Simulation summary

Formula	Case	Method	Remark	Interfacial Hf–W contact density (Hf in the film, W in the electrode) [per nm²]	min. contact length (film Hf to electrode W) [Å]	Average Hf–W contact length (Hf in the film, W in the electrode) [Å]
short-circuited W(110)/Hf0.5Zr0.5O2(001)/W(110) capacitor with a polar Pca2_1 film	8 cation planes thick, ordered alloy, bcc W strained to fit the film, abrupt single-domain model, polarization counted from cubic fluorite, with Zr in place of all the outermost cations at its top interface, polarized away from the top interface, at the interface that the polarization points toward	r²SCAN+rVV10	not checked against measurements	15.1	2.85	3.30